DFT results

* Zn4BeS5 (space group I-4, #82): r2SCAN+rVV10 atomic volume 18 A^3/atom